DFT results

r²SCAN shifted to the HSE06 gap+SOC run on Ca2Cs3At2Cl5 [I4/mmm, tetragonal] finished: photon energy hν at the 1 per micron onset of direct absorption = 4.08 eV, calculated energy difference ΔE (absorption onset minus band gap) = 0.08 eV, photon energy hν at the 10 per micron onset of direct absorption = 4.74 eV, direct contribution to the absorption coefficient at 589 nm = 0.00 per μm, theoretical maximum power conversion efficiency of a 0.5 μm thick solar cell from direct absorption = 0.0 %